Computed values

| compound | system | method | electron affinity (EA) [eV] |
|---|---|---|---|
| InSe | sheet | r²SCAN+rVV10 | 3.6 |